[r²SCAN+rVV10] biaxially strained (+1.5%) clean Ge(001)-(2×1), reaction Si2H6(g) → SiH3* + SiH3* (dissociative adsorption; the two halves go to facing atoms of two dimer rows) at whichever two nearby dimer atoms give the lowest path (bare Ge and bare Ge), 2.64 nm² cell (remark: this method missed its lab check on barriers; a lower path may exist): activation energy with respect to the adsorbed reactant = 0.95 eV, saddle-point energy relative to the separated reactants = 0.40 eV, overall barrier height, largest energy difference between any state and a later, higher one = 0.95 eV
[DFT-r2SCAN] SiC (space group P63mc), Si vacancy at the C core of the basal 30° Shockley partial, 4H polytype, Burgers vector 1/3⟨1-100⟩, line along ⟨11-20⟩, glide plane (0001), core structure: glide set, with its core atoms paired along the line, one defect per 12.3 Å of line (remark: not checked against measurements; a neighbour fills the vacancy at the core or in the bulk): ε(+1/0) − E_VBM,bulk at the core = 0.99 eV, ε(0/-1) − E_VBM,bulk at the core = 1.66 eV, charge transition level ε(+2/+1) in the bulk, relative to the VBM = 0.93 eV, charge transition level ε(+1/-1) in the bulk, relative to the VBM = 1.42 eV, charge transition level ε(-1/-2) in the bulk, relative to the VBM = 2.01 eV, charge transition level ε(-2/-3) in the bulk, relative to the VBM = 2.33 eV